Simulation summary

Ta2AlC (space group P63/mmc), Na migration by the interstitial mechanism | PBEsol on r2SCAN geometries (remark: not checked against measurements) | activation energy for migration within the (001) plane 0.18 eV | upper-bound activation energy for migration in three dimensions 8.56 eV | solution energy at the highest saddle point, relative to bulk Na 4.91 eV
clean titanium (0001) surface, ordered monolayer of the amine C18H39N (R-NH2 → RNH2*, R = octadecyl), packing density 4.49 molecules/nm², 1 per supercell | rev-vdW-DF2 (remark: this kind of calculation missed its lab check; r2SCAN+rVV10's magnetism here may be an artefact; such tilts were far too large; without spin, though the layer may be magnetic) | inclination of the molecular tails to the surface normal 40 deg
H<sub>3</sub>PO<sub>4</sub> attack on cluster-modeled low-k organosilicate (Si(CH<sub>3</sub>)F<sub>2</sub>-OSiH<sub>3</sub>) in water with Si-O bond rupture, 3 additional explicit water molecules, 1 M etchant, associative mechanism | LC-ωPBE-D3(BJ)/SMD//B3LYP-D4 (remark: this method missed its lab check; in ωB97M-V/SMD it lies below a neighboring minimum, so is no barrier from that side) | Gibbs free energy of TS3 (Si-O bond cleavage) relative to the separated reactants at 25 °C 62.3 kJ mol⁻¹
aqueous [Cd(C2H8N2)2(H2O)2]²⁺, distorted octahedral, singlet, ligand bound by 4 amine N; ligand, in any protonation state: ethylenediamine | ωB97M-V/SMD//B3LYP-D4 with no outer waters | minimum ligand amine N–Cd bond order (Wiberg) 0.14 | largest Cd–N(amine) Wiberg bond index of the ligand 0.16 | Cd–O(water) Wiberg bond order 0.06
crystalline BAs (F-43m) containing 6.25 Cd_B impurities per hundred B sites (2.3×10²¹ cm⁻³), neutral dopants in a periodic supercell, lattice constants fixed at the undoped r2SCAN values, -43m site symmetry | DFT (r2SCAN) (remark: not checked against measurements) | average distance from Cd to its nearest neighbors 2.392 Å | displacement Δr of Cd relative to the host lattice site 0.00 Å | ⟨d<sub>NN</sub>⟩ of the replaced atom in the pure host 2.072 Å
pristine Ru(0001), band of the antisymmetric N-C stretch of CH3 bonded to N (mixed with the rock of CH3 bonded to N; one mode per cell) at the reacting site after the step SiMe3* → SiMe2* + Me* (earlier: SiMe3(NMe2) dissociates at its bond to NMe2), slab model with a cell area of 1.0 nm² | r2SCAN+rVV10 (remark: such values missed their lab check in r2SCAN+rVV10; the product may have lower forms) | harmonic vibrational frequency 1138 cm-1
hydroxylated m-ZrO<sub>2</sub>(-111) slab with 4.5 bridge-bonded OH per nm² of surface, C atom (bonded to O, and to Zr of the surface) of intact adsorbed CO, surface coverage 0.75 nm⁻² | r2SCAN+rVV10 | d_C-O 1.12 Å | carbon–zirconium bond distance to the surface 2.60 Å | vertical offset Δz from the highest non-H atom of the pre-adsorption surface 0.9 Å
gaseous WCl2Br2, name: dibromodichlorotungsten | G0W0@ωB97X-D3(BJ)//ωB97X-D3(BJ) (remark: not checked against measurements) | electron binding energy of occupied level 1, numbered downward from the highest with degenerate levels taken together 8.3 eV | electron binding energy of occupied level 2, numbered downward from the highest with degenerate levels taken together 10.9 eV | electron binding energy of occupied level 3, numbered downward from the highest with degenerate levels taken together 11.3 eV | electron binding energy of occupied level 4, numbered downward from the highest with degenerate levels taken together 11.6 eV | electron binding energy of occupied level 5, numbered downward from the highest with degenerate levels taken together 12.0 eV | electron binding energy of occupied level 6, numbered downward from the highest with degenerate levels taken together 12.3 eV